Simulation summary

the gas-phase oxidative addition Rh(C2H4)(acac) + HCl → RhH(C2H4)(acac)Cl (acac: acetylacetonate) was studied in ωB97X-D3(BJ) (remark: a species has a lower, rearranged form), where its interatomic distance of the former Cl–H bond in the product equals 2.73 Å, its MBO of the broken Cl–H bond in the product equals 0.00, its Rh-Cl distance in the product (new bond) equals 2.28 Å, its MBO of the newly formed Rh–Cl bond in the product equals 0.91, its Rh-H distance in the product (new bond) equals 1.48 Å and its MBO of the newly formed Rh–H bond in the product equals 0.94.
Within ωB97X-D3(BJ), the gas-phase oxidative addition of HCl to Ru(CO)$_4$ to form RuHCl(CO)$_4$ is found to have an interatomic distance of the former Cl–H bond in the product of 2.83 Å, a MBO of the broken Cl–H bond in the product of 0.00, a Ru-Cl distance in the product (new bond) of 2.40 Å, a MBO of the newly formed Ru–Cl bond in the product of 0.81, a Ru-H distance in the product (new bond) of 1.61 Å and a MBO of the newly formed Ru–H bond in the product of 0.84.
Within ωB97X-D3(BJ), the gas-phase abstraction SiH3N(CH3)2 + Cl → SiH2N(CH3)2 + HCl is found to have a r(Cl–H) for the bond formed in the second product of 1.28 Å, a Mayer bond index for the Cl-H bond formed in the second product of 0.99 and a Hirshfeld charge at the Cl center of the second product of -0.13 e.
the transition state of the gas-phase oxidative addition IrCp(CO) + HCl → IrHCpCl(CO) (along the triplet reaction path) was studied in ωB97X-D3(BJ), where its Cl-H distance (breaking bond) equals 1.89 Å, its breaking-bond Cl-H MBO equals 0.25, its d(Ir–Cl) of the forming bond equals 2.89 Å, its Mayer bond order (MBO) of the Ir–Cl bond being formed equals 0.35, its d(Ir–H) of the forming bond equals 1.64 Å and its Mayer bond order (MBO) of the Ir–H bond being formed equals 0.69.
gaseous HCl (name: hydrogen chloride) was studied in ωB97X-D3(BJ), where its r(Cl-H) equals 1.277 Å.
Within ωB97X-D3(BJ), the gas-phase oxidative addition of HCl to Ru(C$_6$H$_6$) to form RuH(C$_6$H$_6$)Cl is found to have an interatomic distance of the former Cl–H bond in the product of 2.72 Å, a MBO of the broken Cl–H bond in the product of 0.00, a Ru-Cl distance in the product (new bond) of 2.27 Å, a MBO of the newly formed Ru–Cl bond in the product of 0.90, a Ru-H distance in the product (new bond) of 1.59 Å and a MBO of the newly formed Ru–H bond in the product of 0.92.
the gas-phase oxidative addition Rh(C2H4)2(acac) + HCl → RhH(C2H4)2(acac)Cl (acac: acetylacetonate) was studied in ωB97X-D3(BJ), where its interatomic distance of the former Cl–H bond in the product equals 2.73 Å, its MBO of the broken Cl–H bond in the product equals 0.00, its Rh-Cl distance in the product (new bond) equals 2.31 Å, its MBO of the newly formed Rh–Cl bond in the product equals 0.91, its Rh-H distance in the product (new bond) equals 1.54 Å and its MBO of the newly formed Rh–H bond in the product equals 0.76.
Within ωB97X-D3(BJ), the gas-phase oxidative addition Rh(C2H4)Cp + HCl → RhH(C2H4)CpCl is found to have an interatomic distance of the former Cl–H bond in the product of 2.58 Å, a MBO of the broken Cl–H bond in the product of 0.00, a Rh-Cl distance in the product (new bond) of 2.33 Å, a MBO of the newly formed Rh–Cl bond in the product of 0.82, a Rh-H distance in the product (new bond) of 1.53 Å and a MBO of the newly formed Rh–H bond in the product of 0.82.
the reactant complex of the gas-phase oxidative addition Pt(CH3)2(cod) + HCl → PtH(CH3)2(cod)Cl (singlet; cod: 1,5-cyclooctadiene) was studied in ωB97X-D3(BJ), where its Cl–H distance (bond broken in the reaction) equals 1.31 Å, its Cl–H Mayer BO (bond cleaved in the reaction) equals 0.82, its Pt-Cl internuclear distance for the bond formed in going from reactants to products equals 3.55 Å, its Pt-Cl Mayer bond order (bond formed by the reaction) equals 0.11, its Pt-H internuclear distance for the bond formed in going from reactants to products equals 2.26 Å and its Pt-H Mayer bond order (bond formed by the reaction) equals 0.09.